Simulation summary

We ran SCAN on tetragonal AgRa₂ReS₅O [I4mm, no. 107] (remark: doubtful: it includes the strain energy of another functional's geometry) and found that its alloy formation enthalpy from the Fm3̄m parent compounds AgRa₂ReO₆ and AgRa₂ReS₆ is -15.80 meV atom⁻¹.